DFT (PBE) predicts that triclinic SiGe3N4O2 (space group P1, #1) has a mass density of 4.052 g/cc, an average distance from each atom to its closest neighbor of 1.746 Å, a cell parameter a of 5.103 Å, a lattice constant b of 5.475 Å, a unit-cell edge length c of 5.480 Å and an average distance from Ge to its 4 nearest neighbors of 1.829 Å.
PBE+D3(BJ) gives antifluorite K2O (remark: doubtful: it includes the strain energy of another functional's geometry) a heat of formation of -1.16 eV per atom. Experiment gives K2O (Fm-3m) a formation enthalpy of -365.1 kJ/mol (298 K).
PBE+D3(BJ) gives a neutral P vacancy (VP) in hexagonal AlBNP (space group P-6m2, #187) (under +1.5% of biaxial strain in the (0001) plane (on the ordered crystal's own axes), 48-atom cell) a mean outward relaxation of the nearest neighbours around the defect of -0.226 Å and a largest displacement of a host atom of 0.487 Å.
DFT (PBE) gives N at the O position (NO) (next to 1 Ga and 3 In) in monoclinic InGaO3 (space group Cm, #8) (16.7% N) a cell parameter a of 13.34 Å, a lattice constant b of 3.272 Å, a unit-cell edge length c of 6.155 Å, an average distance from the dopant site to its 4 nearest neighbors of 2.141 Å and a change in cell volume per atom of 2.447 %.
DFT-LDA predicts that Pb at the Al position (PbAl) in rhombohedral LaYAl2O6 (space group R32, #155) (1 in 8) has a total spin magnetic moment of the cell of 1 μB and a highest spin magnetic moment among all atomic sites of 0.473 μB.
PBE+D3(BJ) gives monoclinic InGa3Se4 (space group Cm, #8) a cell parameter a of 16.27 Å, a lattice constant b of 3.838 Å, a unit-cell edge length c of 6.656 Å, a mass density of 5.165 g/cc, an average distance from each atom to its closest neighbor of 2.497 Å and an angle β between the conventional lattice vectors a and c of 97.99 degrees.
DFT (PBE) predicts that Si at the Ga position (SiGa) (site 2 of 3) in trigonal Ga3Al3N5P (space group P3m1, #156) (1 in 9) has a ΔE_sub of 0.55 eV.
DFT (PBE) gives P at the C position (PC) (site 2 of 3) in monoclinic SnGe2C3 (space group Cc, #9) (1 in 18) (remark: doubtful: it includes the strain energy of another functional's geometry) a ΔE_sub of 1.03 eV.
r2SCAN+rVV10 gives orthorhombic MnCl2 (space group Ccce, #68) a highest spin magnetic moment among all atomic sites of 4.395 μB.
DFT (PBE) predicts that trigonal Cu5Zn(10-10) (space group P-3m1, #164) (8.8 Å film) (remark: doubtful: it includes the strain energy of another functional's geometry) has a surface energy of 1.25 J m⁻².
DFT (PBEsol) predicts that the (010) surface of SnGeSeTe (space group Cm) (6.3 Å film) has an EA of 4.18 eV.
DFT (PBE) gives C1b MnCoSb a DOS within ~0.4 eV of E_F of 0.632 states/eV per atom and a highest spin magnetic moment among all atomic sites of 3.212 μB.